Computed values

Within r²SCAN, PdPt6Ge (Fmmm) is found to have a permittivity at 633 nm (ε1) of -15 and a permittivity at 633 nm (ε2) of 23.